Computed values

## TiMo3Te8 (space group Pmm2), neutral Vac_Mo (site 3 of 3), supercell size: 24 atoms
r²SCAN+rVV10+SOC results
N(E) within ~0.4 eV of EF: 0.401 states/eV per atom

## Ba2YbB2O6Cl (space group P21/m)
DFT (PBEsol) results
N(E) within ~0.4 eV of EF: 1.373 states/eV per atom

## ordered TiS1.5Se0.5 (space group Pm)
r²SCAN+D3(BJ) results
N(E) within ~0.4 eV of EF: 0.196 states/eV per atom

## HfTa5W6 (space group C2/m)
r2SCAN meta-GGA results
N(E) within ~0.4 eV of EF: 0.860 states/eV per atom

## ScNbAs (space group Fmmm)
r²SCAN-L results
N(E) within ~0.4 eV of EF: 0.676 states/eV per atom

## Sr2Zn3Al4Si (space group P-4m2), neutral Si interstitial, 30-atom cell
r²SCAN+SOC results
N(E) within ~0.4 eV of EF: 0.298 states/eV per atom

## Hf2CoCu3Al2 (space group P3m1), neutral Co vacancy, 32-atom cell
r2SCAN meta-GGA results
N(E) within ~0.4 eV of EF: 0.469 states/eV per atom

## CoPt3Se8 (space group R-3m), Pd substituting for Pt, 16.7% Pd
r²SCAN+rVV10 results
N(E) within ~0.4 eV of EF: 0.355 states/eV per atom